second transition state in the aqueous cleavage of the Si-Br bond of Si(SiH3)3-Br (a cluster model of silicon after a halogen's etch) by HF, 6 further explicit waters, etchant at 1 mol/L, associative path; at this point: 2 H transfers
functional: ωB97M-V/SMD//B3LYP-D4
Si-Br Wiberg bond order (bond to the leaving group): 0.20
intrinsic atomic orbital charge on the central Si: 0.46 e
intrinsic atomic orbital charge on the leaving Br: -0.67 e